Calculated properties

HISS predicts that an N vacancy with added H and F near the interface of Si3N4 on the polar faces of GaN (1.4 Å deep in GaN, interface 1, Ga-face (0001) GaN/Si3N4) (remark: one site in one model; shallow levels aren't counted) has an energetically favoured charge state with E_F at the top of the GaN valence band of 3 e and a q(E_F = E_CBM), GaN of 1 e.